The (100) surface of SrBiO2I (Cmcm) (8.8 Å film) was studied in HSEsol, where its calculated Eg (direct) equals 1.905 eV.
Within DFT (PBE), a sheet of InGaS2 (remark: doubtful: it includes the strain energy of another functional's geometry) is found to have a mixing energy relative to isostructural GaS and InS sheets of 13.89 meV per atom.